Simulation summary

We ran PET-MAD-S 1.6+D3(BJ) (machine-learned potential) on Cd<sub>3</sub>Hg<sub>2</sub>Zn<sub>3</sub>S<sub>8</sub> (#156) (-3% biaxial strain in the (0001) plane) and found that its minimum optical phonon frequency ω<sub>min</sub> at the Γ point (imaginary modes negative) is 10.83 cm-1.